DFT results

the intermediate in the aqueous cleavage of the Si-O bond of Si(C(CH3)3)(CH3)2-OSiH3 (a cluster model of a silylated oxide or low-k film) by F⁻ (3 further explicit waters, etchant at 1 mol/L, associative path; at this point: adduct) was studied in ωB97M-V/SMD//B3LYP-D4, where its Si–O(leaving group) Wiberg bond index equals 0.46, its IAO atomic charge at the Si centre equals 1.50 e, its IAO-derived partial atomic charge on the O being displaced equals -1.02 e and its Wiberg bond order of the new Si–F bond equals 0.33.

Within ωB97M-V/SMD//B3LYP-D4, the second transition state in the aqueous cleavage of the Si-O bond of Si(C2H5)(CH3)2-OSiH3 (a cluster model of a silylated oxide or low-k film) by OH⁻ (3 further explicit waters, etchant at 1 mol/L, associative path; at this point: Si-O breaks) is found to have a Si–O(leaving group) Wiberg bond index of 0.23, an IAO atomic charge at the Si centre of 1.50 e and an IAO-derived partial atomic charge on the O being displaced of -1.05 e.

the first transition state in the aqueous cleavage of the Si-O bond of Si(OH)-O at a corner of the cube Si8O12, whose other corners bear H (a cluster model of SiO2) by water (helped by H3PO4) (3 further explicit waters, etchant at 1 mol/L, associative path; at this point: Si-O forms and 2 H transfers) was studied in ωB97M-V/SMD//B3LYP-D4, where its Si–O(leaving group) Wiberg bond index equals 0.52, its IAO atomic charge at the Si centre equals 1.87 e, its IAO-derived partial atomic charge on the O being displaced equals -1.00 e and its WBI of the forming Si–O bond equals 0.49.

the third transition state in the aqueous cleavage of the Si-O bond of Si(OH)3-OH by H3PO4 (1 further explicit water, etchant at 1 mol/L, associative path; at this point: Si-O breaks) was studied in ωB97M-V/SMD//B3LYP-D4, where its Si–O(leaving group) Wiberg bond index equals 0.19, its IAO atomic charge at the Si centre equals 1.92 e and its IAO-derived partial atomic charge on the O being displaced equals -0.72 e.